Crystal	Symmetry	System	Method	Remark	Result
V-Mn-Fe-Ga compound VMnFeGa	No. 216	-	PET-OMat-S (machine-learned potential)	without LO-TO splitting	highest optical phonon frequency at Γ 266 cm⁻¹
CaY2ZrP4 (calcium yttrium zirconium phosphide)	No. 10	scandium substitutional on zirconium, 1-in-4 replacement	r2SCAN	-	density of states within about 0.4 eV of the Fermi energy 0.187 states/eV per atom
SnGe11	P31m	Sb substituting for Ge (site 3 of 5), 1 in 66	PBEsol	doubtful	energy of substitution 0.4 eV
Ru4PdSi5 (ruthenium palladium silicide)	No. 123	(110)-oriented surface, d_slab = 4.1 Å	HISS	doubtful	density of states within about 0.2 eV of the Fermi energy 0.277 states/eV per atom
Ca-La-Ag-Ga compound Ca11LaAg8Ga4	No. 139	-	r2SCAN	-	density of states within about 0.4 eV of the Fermi energy 0.630 states/eV per atom
Sc-In compound Sc7In	No. 225	hafnium substitutional on scandium (next to 2 In and 10 Sc), 1-in-28 replacement	r²SCAN+SOC	-	energy of substitution 0.3 eV
YZn2Ge2 (yttrium zinc germanide)	No. 63	-	rev-vdW-DF2	doubtful: it includes the strain energy of another functional's geometry	formation energy per atom -0.4 eV/atom
TiSn3S4Se4	Pm	neutral S interstitial, 24-atom cell	HISS	-	calculated max. energy gap near E_F 0.838 eV; calculated energy gap between occupied and unoccupied states 0.838 eV